First-principles data

rev-vdW-DF2 predicts that the (10-10) surface of hexagonal N1 Zr1 (P6$_{3}$/mmc) (film 11.1 angstroms in thickness) has a vacuum work function of 3.5 eV. Measurements on N1 Zr1 (Fm-3m) find a work function of 3.9 eV.

GGA-PBEsol gives Ni3Si (Pm-3m) a lattice constant a of 3.461 Å. Experimentally, it has a = 3.5 Å (L1_2).

HSE06@PBE predicts that the (0 0 1) surface of monoclinic HfO$_{2}$ (film 7.9 angstroms in thickness) has a conduction band minimum below the vacuum level of 2.4 eV. Experimentally, HfO2 (phase not stated) has an electron affinity of 2.7 eV.

PBE+D3(BJ) gives trigonal S5 Se3 Sn3 Ti1 (P3m1) a lattice constant a of 3.660 Å and a lattice parameter c of 23.52 Å.

HSE predicts that the (11-20) surface of trigonal Mg1 Se2 Zn1 (P3m1) (film 6.1 angstroms in thickness) has a VBM depth below vacuum of 6.6 eV.

r²SCAN gives orthorhombic Be1 Cd2 Mg3 S8 Zn2 (Cmm2) a formation energy per atom of -1.2 eV per atom.

GGA-PBE gives an indium atom occupying a tin lattice site (In$_{Sn}$) in a sheet of O1 Sn1 (with 5.56% indium) a vacuum work function of 4.6 eV.

revTPSS predicts that orthorhombic Al4 Co1 Ni1 Ru2 (Cmmm) has a D(E) averaged from about 0.4 eV below to about 0.4 eV above E$_{F}$ of 0.487 states/eV per atom.

GGA-PBE gives the (1 0 0) surface of tetragonal Co1 Cu1 Ni1 (I4mm) (film 4.9 angstroms in thickness) a net magnetic moment μ of 0.8 μ_B/atom.

GGA-PBE predicts that In substituting for Ge (site 2 of 2) in Ge5HfN8 (I-4) (1 in 10) has a highest spin magnetic moment among all atomic sites of 0.124 Bohr magnetons.

GGA-PBEsol gives the (0 0 1) surface of orthorhombic Al1 Co1 Ru1 (Cmcm) (film 8.5 angstroms in thickness) a net magnetic moment μ of 0.7 μ_B/atom.

r²SCAN predicts that trigonal Cr3 N6 Nb1 Ta2 (P31m) has a D(E) averaged from about 0.4 eV below to about 0.4 eV above E$_{F}$ of 0.433 states/eV per atom, a spin polarization around the Fermi energy of 2.54 %, a highest spin magnetic moment among all atomic sites of 2.234 Bohr magnetons and a formation energy referenced to the P3m1 phases of NbCrN$_{2}$ and TaCrN$_{2}$ of -2.663 meV per atom.

B3LYP gives monoclinic Ca2 Mn1 O8 Ti2 (C2/m) a computed band gap of 4.4 eV.

SCAN predicts that the (11-20) surface of trigonal Ga1 N2 Sc1 (P3m1) (film 6.8 angstroms in thickness) (remark: doubtful: it includes the strain energy of another functional's geometry) has a surface formation energy of 1.5 J m⁻².

GGA-PBE gives the (1 0 0) surface of monoclinic Si4 Ta1 W1 (C2/m) (film 12.0 angstroms in thickness) a D(E) averaged from about 0.2 eV below to about 0.2 eV above E$_{F}$ of 0.490 states/eV per atom.

MACE-MPA-0+D3(BJ) (machine-learned potential) predicts that a neutral bismuth vacancy defect (Vac$_{Bi}$) in cubic Li$_{3}$Bi (supercell size: 32 atoms, chemical potential limit: Li-rich) has a defect formation energy of 0.9 eV.